Computed values

We ran DFT-r2SCAN on a Ca3H2Pb(110) slab in Cmcm, no. 63 (20.8 Å thick film) and found that its surface energy γ is 0.9 J m-2.

When the (101) surface of Sc2HfRu3 in P4/mmm (12.1 Å film) is calculated with SCAN+rVV10 (remark: doubtful: it includes the strain energy of another functional's geometry), the surface energy γ is 2.8 J m-2.

We ran HISS+SOC on a CdSTe2Zn2(010) slab in Imm2, no. 44 (12.8 Å thick film) (remark: doubtful: it includes the strain energy of another functional's geometry) and found that its surface energy γ is 0.3 J m-2.

We ran DFT-PBEsol on a CsSSe2V(100) slab in P-1, no. 2 (10.9 Å thick film) and found that its surface energy γ is 0.3 J m-2.

We ran SOGGA on an Ag4AuIn(11-20) slab in P3m1, no. 156 (8.9 Å thick film) (remark: doubtful: it includes the strain energy of another functional's geometry) and found that its surface energy γ is 1.0 J m-2.

When the (11-20) surface of MgIr2Zn6 in R-3m (10.9 Å film) is calculated with DFT-HSE06 (remark: doubtful: it includes the strain energy of another functional's geometry), the surface energy γ is 1.1 J m-2.

When an AuPSr(11-20) slab in P-6m2, no. 187 (4.3 Å thick film) is calculated with DFT-HSE06 (remark: doubtful: it includes the strain energy of another functional's geometry), the surface energy γ is 0.8 J m-2.

We ran DFT-r2SCAN on the (111) surface of MgGa3 in Pm-3m (7.2 Å film) and found that its surface energy γ is 0.6 J m-2.

When the (10-11) surface of Ca4Au2Ge in R-3m (12.9 Å film) is calculated with DFT-r2SCAN, the surface energy γ is 0.7 J m-2.

We ran GAM on a thorium disilicide(11-20) slab in P6/mmm, no. 191 (12.3 Å thick film) and found that its surface energy γ is 1.2 J m-2.

When an Ag2CuInSe4(100) slab in I-42m, no. 121 (3.6 Å thick film) is calculated with DFT-r2SCAN, the surface energy γ is 0.2 J m-2.

We ran DFT-HSE06 on a CuLaNiY(010) slab in Amm2, no. 38 (7.5 Å thick film) (remark: doubtful: it includes the strain energy of another functional's geometry) and found that its surface energy γ is 1.0 J m-2.

We ran r2SCAN+rVV10 on an Al5Co6Ga(010) slab in Cmmm, no. 65 (18.0 Å thick film) and found that its surface energy γ is 2.6 J m-2.

When a Cl6Cr2In(11-20) slab in P-31m, no. 162 (6.2 Å thick film) is calculated with DFT-r2SCAN, the surface energy γ is 0.2 J m-2.

We ran DFT-r2SCAN on a Fe8Ir(100) slab in I4/mmm, no. 139 (8.5 Å thick film) and found that its surface energy γ is 2.5 J m-2.

We ran MS-PBEl on a Hf2N2TiZr(010) slab in Amm2, no. 38 (11.2 Å thick film) (remark: doubtful: it includes the strain energy of another functional's geometry) and found that its surface energy γ is 2.3 J m-2.

We ran DFT (LDA) on the (11-20) surface of MgCd3STe3 in P3m1 (8.9 Å film) (remark: doubtful: it includes the strain energy of another functional's geometry) and found that its surface energy γ is 0.4 J m-2.

We ran MACE-MPA-0 (machine-learned potential) on a Pd5Te(100) slab in Cmmm, no. 65 (8.1 Å thick film) and found that its surface energy γ is 1.1 J m-2.

When an In2Ir2Sr(100) slab in I4/mmm, no. 139 (4.5 Å thick film) is calculated with DFT-r2SCAN, the surface energy γ is 1.1 J m-2.

When the (010) surface of VGaO3 in Cmcm (12.1 Å film) is calculated with MACE-MPA-0 (machine-learned potential) (remark: not the ground state), the surface energy γ is 0.5 J m-2.

When a CoNi(0001) slab in R-3m, no. 166 (8.0 Å thick film) is calculated with DFT-r2SCAN, the surface energy γ is 2.1 J m-2.

When a L10 IrTa(110) slab (10.1 Å thick film) is calculated with r2SCAN+SOC, the surface energy γ is 3.2 J m-2.

We ran MACE-MPA-0 (machine-learned potential) on an AlCa2GaIr2(001) slab in C2/c, no. 15 (6.2 Å thick film) and found that its surface energy γ is 1.0 J m-2.

We ran DFT-r2SCAN on a PdRhSc2(110) slab in P4/mmm, no. 123 (4.5 Å thick film) and found that its surface energy γ is 1.4 J m-2.

When a NiPd2Sb6(11-20) slab in P-31m, no. 162 (13.2 Å thick film) is calculated with DFT-PBEsol, the surface energy γ is 0.8 J m-2.

When an Au2BiSn(11-20) slab in P-6m2, no. 187 (6.7 Å thick film) is calculated with HISS (remark: doubtful: it includes the strain energy of another functional's geometry), the surface energy γ is 0.6 J m-2.

When a FeHfMgSc(110) slab in P4mm, no. 99 (6.5 Å thick film) is calculated with r2SCAN+rVV10, the surface energy γ is 1.6 J m-2.

When the (10-10) surface of Zr3IrGa5 in P-62m (11.5 Å film) is calculated with DFT-r2SCAN, the surface energy γ is 1.5 J m-2.

We ran HSEsol on an elemental tantalum(001) slab in Im-3m, no. 229 (4.9 Å thick film) (remark: doubtful: it includes the strain energy of another functional's geometry) and found that its surface energy γ is 2.8 J m-2. In the lab, Ta (Im-3m) shows a mean surface energy of 2.5 J/m² (solid-vapor, at the melting point).

We ran r2SCAN+D3(BJ) on a CuH6IrK2(11-20) slab in P-3m1, no. 164 (5.6 Å thick film) and found that its surface energy γ is 0.5 J m-2.

When the (101) surface of Hf4CuGa in P4/mcc (4.0 Å film) is calculated with BEEF-vdW (remark: doubtful: it includes the strain energy of another functional's geometry), the surface energy γ is 1.8 J m-2.

We ran rev-vdW-DF2 on a PdPtSb2(10-10) slab in P-3m1, no. 164 (7.1 Å thick film) (remark: doubtful: it includes the strain energy of another functional's geometry) and found that its surface energy γ is 0.9 J m-2.